Calculated properties

[r2SCAN] Ba13La2Ti16O48 (R3m), (11-20) surface: γ_surf = 1.2 J m⁻²